RPBE predicts that in-plane diffusion of the N interstitial within the (011) twin boundary in C54 TiSi2 (with a the shortest axis and c the longest) (remark: not checked against measurements) has a segregation energy from the same defect in bulk TiSi2 (negative if bound) of -0.27 eV.